First-principles data

Q: What does r2SCAN+rVV10 give for Pca2₁ ZrO2 with an uncompensated oxygen-vacancy concentration of 3.12% of the O sublattice ((001) film at 0% biaxial strain, Zr32O62 cell, uniform polarization reversal with oxygen crossing the cation planes, through Pbcm) (remark: not checked against measurements)?
A: The switching barrier is 110.8 meV per formula unit, the energy of the reversed state relative to the start, with the dopants left in place is 2.0 meV per formula unit and the spontaneous polarization (half the charge switched along c) is 64.4 μC/cm².

Q: What does r2SCAN+rVV10 give for polar orthorhombic Hf0.5Zr0.5O2 (space group 29) with cation-site Sr at 3.12% and compensating O vacancies on 1.56% of the O sublattice ((001) film at +3% biaxial strain, one quasi-random Zr16Hf15SrO63 cell, uniform polarization reversal with oxygen crossing the cation planes, through Pbcm) (remark: not checked against measurements)?
A: The switching barrier is 155.8 meV per formula unit, the energy of the reversed state relative to the start, with the dopants left in place is 1.1 meV per formula unit and the spontaneous polarization (half the charge switched along c) is 71.6 μC/cm².

Task: estimate the r2SCAN+rVV10 result for polar orthorhombic (Pca21) HfO2 with Sc on 6.25% of the cation sites and compensating vacancies on 1.56% of the O sites ((001) film at 0% biaxial strain, one quasi-random Hf30Sc2O63 cell, uniform polarization reversal through the tetragonal structure) (remark: not checked against measurements).
Answer: switching barrier 70.4 meV per formula unit, energy of the reversed state relative to the start, with the dopants left in place 5.8 meV per formula unit and spontaneous polarization (half the charge switched along c) 50.3 μC/cm²

Task: estimate the HSE06 on r2SCAN+rVV10 geometries result for wurtzite-structure AlN with 6.25% cation-site occupancy by silicon and 2.08% charge-compensating metal-site vacancies ((0001) film at -3% biaxial strain, one quasi-random Al44Si3N48 cell, uniform polarization reversal through the layered hexagonal structure) (remark: not checked against measurements).
Answer: switching barrier 633.1 meV per formula unit

Q: What does LDA give for polar orthorhombic Hf0.5Zr0.5O2 (space group 29) with cation-site Sc at 12.5% and compensating O vacancies on 3.12% of the O sublattice ((111) film at +2% biaxial strain, one quasi-random Hf14Zr14Sc4O62 cell, uniform polarization reversal with oxygen crossing the cation planes, through Pbcm) (remark: not checked against measurements; the polar phase is strongly distorted)?
A: The switching barrier is 147.8 meV per formula unit, the energy of the reversed state relative to the start, with the dopants left in place is -0.2 meV per formula unit and the spontaneous polarization (half the charge switched along c) is 86.5 μC/cm².

Q: What does HSE06 on r2SCAN+rVV10 geometries give for polar orthorhombic (Pca21) HfO2 with N on 3.12% of the anion sites and compensating vacancies on 1.56% of the O sites ((001) film at -2% biaxial strain, Hf32O61N2 cell, uniform polarization reversal with the polar and spacer layers swapping roles) (remark: not checked against measurements)?
A: The switching barrier is 82.3 meV per formula unit.

Task: estimate the r2SCAN+rVV10 result for polar orthorhombic (Pca21) ZrO2 with Be on 3.12% of the cation sites and compensating vacancies on 1.56% of the O sites ((111) film at 0% biaxial strain, one quasi-random Zr31BeO63 cell, lowest unconstrained path found for polarization reversal in 32 formula units) (remark: not checked against measurements).
Answer: switching barrier 20.9 meV per formula unit

Task: estimate the PBEsol result for polar orthorhombic ZrO2 (space group 29) with cation-site Zn at 3.12% and compensating O vacancies on 1.56% of the O sublattice ((001) film at 0% biaxial strain, one quasi-random Zr31ZnO63 cell, uniform polarization reversal with the polar and spacer layers swapping roles) (remark: not checked against measurements).
Answer: switching barrier 37.5 meV per formula unit, energy of the reversed state relative to the start, with the dopants left in place 18.5 meV per formula unit and spontaneous polarization (half the charge switched along c) 49.9 μC/cm²